Calculated properties

| crystal | space group | theory | remark | energy relative to the R-3c structure [meV/atom] |
|---|---|---|---|---|
| LaInO3 | Pm-3m | optB88-vdW | doubtful: it includes the strain energy of another functional's geometry | 258.3 |